Simulation summary

r2SCAN+D3(BJ) predicts that the Y_Lu defect in M-type lutetium orthotantalate (substitution level 1/4) has a substitution energy of -0.2 eV.

GGA-PBEsol gives the Sn_Ca defect in monoclinic CaGe₂O₅ (substitution level 1/4) a substitution energy of 4.9 eV.

GGA-PBEsol predicts that the Mg_Zn defect (next to 3 Pt and 5 Zn) in Ca₃Pt₄Zn₇ in P-1 (substitution level 1/14) has a substitution energy of -0.1 eV.

r²SCAN predicts that the Ta_Y defect (16-fold site) in Y₃Cu₇Zn₂ in C2/m (substitution level 1/9) has a substitution energy of 1.8 eV.

HSE gives the Si_Au defect in NbAu₂ in P6/mmm (substitution level 1/18) (remark: doubtful) a substitution energy of 0.6 eV.

MS2 gives the Ga_Al defect in Sr₃Al₂Sn₄ in C2/m (substitution level 1/6) (remark: doubtful: it includes the strain energy of another functional's geometry) a substitution energy of -0.1 eV.

HSE gives the Zn_Ga defect in In₂GaP₃ in Pmn2₁ (substitution level 1/4) (remark: doubtful: it includes the strain energy of another functional's geometry) a substitution energy of 1.3 eV.

SCAN+rVV10 gives the Be_Ga defect (next to 3 As and 1 P) in InGa₃PAs₃ in Pmm2 (substitution level 1/12) (remark: doubtful: it includes the strain energy of another functional's geometry) a substitution energy of 0.6 eV.

MACE-MPA-0 (machine-learned potential) predicts that the Cr_V defect in VMo₂S₄ in P-1 (substitution level 1/4) has a substitution energy of 0.6 eV.

PET-MAD-S 1.6 (machine-learned potential) gives Si substituting for Ga in TiNb6Ga in Amm2 (1 in 4) a substitution energy of -0.3 eV.

HSE gives O substituting for F (site 2 of 3) in Pd2F5 in P-1 (1 in 20) (remark: doubtful: it includes the strain energy of another functional's geometry) a substitution energy of 1.7 eV.

r²SCAN predicts that the Cl_S defect (6-fold site) in Ta₃S₄ in P6₃/m (substitution level 1/16) has a substitution energy of 1.4 eV.

r²SCAN predicts that the In_Zn defect in MgCdZn₂Te₄ in Amm2 (substitution level 1/8) has a substitution energy of 1.1 eV.

r²SCAN predicts that the Ca_Nb defect in A15 Nb₃Au (substitution level 1/24) has a substitution energy of 1.2 eV.

r²SCAN predicts that Ta substituting for Hf in CaHfIr in P4/nmm (1 in 8) has a substitution energy of 0.6 eV.

MACE-MPA-0 (machine-learned potential) predicts that the Zn_Al defect (next to 3 As and 1 P) in Ga₅Al₃P₆As₂ in Cm (substitution level 1/6) has a substitution energy of 0.7 eV.

PET-OMat-S (machine-learned potential) predicts that the Pb_Al defect in Zr₆AlC₄ in P2₁/m (substitution level 1/4) has a substitution energy of 0.5 eV.

DFT-LDA gives the Zn_Cu defect in CaLaCuSe₂Te in Cmcm (substitution level 1/6) (remark: doubtful: it includes the strain energy of another functional's geometry) a substitution energy of 0.3 eV.

r²SCAN predicts that the Zr_Hf defect in Hf₄Mn in I4/m (substitution level 1/20) has a substitution energy of 0.0 eV.

HSE predicts that the Sn_Ga defect in CaZn₃Ga in I4mm (substitution level 1/5) (remark: doubtful: it includes the strain energy of another functional's geometry) has a substitution energy of 0.0 eV.

SCAN+rVV10 predicts that the S_N defect (site 1 of 3) in YScN₂ in C2 (substitution level 1/24) (remark: doubtful: it includes the strain energy of another functional's geometry) has a substitution energy of 0.3 eV.

PET-OMat-S (machine-learned potential) predicts that Li substituting for Hf in 1T-HfS2 in P-3m1 (1 in 9) (remark: doubtful: it includes the strain energy of another functional's geometry) has a substitution energy of 5.8 eV.

GGA-PBEsol gives the Fe_Cu defect in PdCu₄In in F-43m (substitution level 1/16) a substitution energy of 0.9 eV.

GGA-PBEsol gives the Ga_In defect in wolframite indium orthoniobate (substitution level 1/4) a substitution energy of -0.3 eV.